DFT results

LiMg$_{5}$Ni$_{2}$O$_{8}$ (Immm) / r2SCAN+U / bulk modulus: 167 GPa
K$_{5}$BaNb$_{6}$O$_{18}$ (P$\bar{3}$m1) / r²SCAN / bulk modulus: 189 GPa
HgVTe$_{2}$ (P6$_{3}$/mmc) / r²SCAN / bulk modulus: 23 GPa
Cu2PdO3 (Cccm) / r2SCAN+U+rVV10 / bulk modulus: 175 GPa
ZnSn$_{2}$Sb$_{2}$ (C2/m) / r2SCAN+rVV10 / bulk modulus: 47 GPa
Ta$_{2}$Nb$_{4}$C$_{5}$ (C2/m) / r²SCAN / bulk modulus: 259 GPa
Re4Mn (R-3m) / r²SCAN / bulk modulus: 268 GPa
LuTh$_{3}$Cr$_{8}$Al$_{6}$C$_{6}$ (Cm) / r²SCAN / bulk modulus: 123 GPa
BaFe$_{2}$O$_{3}$(OH)$_{2}$·9H$_{2}$O (P$\bar{1}$) / r2SCAN+U+rVV10 / bulk modulus: 26 GPa
V$_{3}$O$_{5}$ (P2$_{1}$/c) / r2SCAN+U / bulk modulus: 194 GPa [experiment: V3O5 (phase not stated): bulk modulus 269 GPa (single crystal, isothermal, linear P-V fit to 5.5 GPa, static compression)]
Ni$_{4}$SbAs$_{3}$ (Cmcm) / GGA-PBEsol / bulk modulus: 147 GPa
Mg$_{4}$VO$_{5}$ (R$\bar{3}$m) / r²SCAN / bulk modulus: 168 GPa
Ti$_{6}$GaGe (Fm$\bar{3}$m) / r²SCAN / bulk modulus: 119 GPa
Cs$_{4}$Li$_{2}$Cu$_{5}$AlF$_{24}$ (P2/m) / r2SCAN+U / bulk modulus: 54 GPa
LiZn$_{2}$CoMn$_{2}$O$_{8}$ (C222$_{1}$) / r2SCAN+U / bulk modulus: 173 GPa
BaAg$_{2}$O$_{2}$ (I4$_{1}$/amd) / r²SCAN / bulk modulus: 67 GPa
MoMnC (P2/m) / r²SCAN / bulk modulus: 213 GPa
RhOCl (P6$_{3}$mc) / r²SCAN / bulk modulus: 42 GPa
La$_{4}$Fe$_{3}$Ru (R$\bar{3}$m) / r²SCAN / bulk modulus: 24 GPa
Cu$_{3}$O$_{4}$ (Fm$\bar{3}$m) / r²SCAN / bulk modulus: 136 GPa
LaMo$_{2}$O$_{6}$ (P2$_{1}$) / r2SCAN+U / bulk modulus: 131 GPa
Be$_{2}$AlPN$_{4}$ (Pnma) / r²SCAN / bulk modulus: 212 GPa
Ag2Cu3O6 (P-1) / r²SCAN / bulk modulus: 86 GPa
Y$_{4}$Fe$_{3}$CoB$_{4}$ (P$\bar{4}$2m) / GGA-PBEsol / bulk modulus: 66 GPa
LiZr$_{10}$CoPd$_{10}$Pb$_{10}$ (C222) / GGA-PBEsol / bulk modulus: 121 GPa
LiZnIn$_{3}$Bi$_{4}$ (P$\bar{4}$3m) / r2SCAN+rVV10 / bulk modulus: 39 GPa
HoFeC$_{2}$ (Cc) / r²SCAN / bulk modulus: 169 GPa
Cu$_{3}$FeO$_{6}$ (Ia$\bar{3}$) / r2SCAN+U / bulk modulus: 176 GPa
pyrochlore Ca$_{2}$Os$_{2}$O$_{7}$ / r²SCAN / bulk modulus: 176 GPa
Ga$_{2}$V$_{2}$S$_{5}$ (P$\bar{3}$m1) / r²SCAN / bulk modulus: 33 GPa
Cr$_{6}$Ga$_{2}$GeCN$_{2}$ (R$\bar{3}$m) / r²SCAN / bulk modulus: 135 GPa
Nb6Mn6BeGe5 (P-62m) / r2SCAN+rVV10 / bulk modulus: 159 GPa